DFT results

- rock-salt SrO with 4 Ba for Sr in 16 formula units, one quasi-random cell, stress-free, space group P1: r2SCAN+rVV10 (remark: not checked against measurements) mean bond length of Ba 2.686 Å, shortest bond of Ba 2.613 Å, effective coordination number of Ba 6, largest displacement of Ba from its ideal site 0.03 Å, mean bond length of Sr 2.596 Å, shortest bond of Sr 2.527 Å